Calculated properties

Within LDA, Sn<sub>Mg</sub> in Mg<sub>2</sub>O<sub>3</sub>Zn (space group #164) (+1.2% equibiaxial strain in (0001) ∥ cubic {111}, replacing 1 in every 8) is found to have an energy of substitution of 6.24 eV.